When a Cl atom (bonded to 3 Co of the surface; one of 3 alike) of reacted PCl3 (split into P (on Co) and 3 × Cl (on Co)) on clean (0001) surface of cobalt (adsorbed at a surface density of 1.19 × 10¹⁴ per cm²) is calculated with PBEsol ΔSCF on r2SCAN+rVV10 geometries (remark: not checked against measurements; other products may be lower), the core-level Cl 2p3/2 binding-energy shift (relative to Cl bonded to P in gaseous PCl3, after adding the adsorbate-free surface's work function) is -2.64 eV.
We ran RPBE on rescaled rev-vdW-DF2 geometries on Nb in place of one Mo atom 1.1 Å below the Si-terminated tetragonal MoSi2(112) surface (remark: the same calculation in rev-vdW-DF2 missed its lab check on pure metals) and found that its substitution energy (Nb taken from solid Nb, Mo returned to solid Mo) is 0.03 eV and its segregation energy (from the like site 5.0 Å deep, negative if this site is favored) is -0.24 eV.
We ran r2SCAN ΔSCF on r2SCAN+rVV10 geometries on a surface O atom (bonded to 2 Ta; 1.9 Å below the adsorbate-free surface's top heavy atom) beside the adsorbed product of the step O-Ti(NMe2)3* + H2O → O-Ti(NMe2)2(OH)* + HNMe2 (earlier: Ti(NMe2)4 binds at O-H and loses NMe2 as HNMe2) on a-Ta2O5 (4.7 OH/nm²) (adsorbed at a surface density of 0.79 × 10¹⁴ per cm²) (remark: its lab check passed, but had no case like this; one small patch, and a learned potential made the glass; the surface is metastable, as it has a lower form; the product may have lower forms) and found that its core-level O 1s binding energy (from the vacuum level of the adsorbate-free surface, calibrated to one measured line) is 534.96 eV, its core-level O 1s binding-energy shift (relative to the substrate's own line) is -0.27 eV, its initial-state part of the O 1s shift (relative to the substrate's own line) is -0.26 eV and its final-state (screening) part of the O 1s shift (relative to the substrate's own line) is -0.01 eV.
We ran PBEsol ΔSCF on r2SCAN geometries on the (Ca_Ga–Ge_Ga) defect complex in hexagonal gallium(III) nitride (charge 0, atom: N with 1 Ge at 1.83 Å, 2 Ga at 1.93 Å and 1 Ca at 2.25 Å, 1.8 Å from the defect) (remark: such values missed their lab check) and found that its core-level N 1s binding-energy shift (relative to the perfect crystal) is -0.25 eV.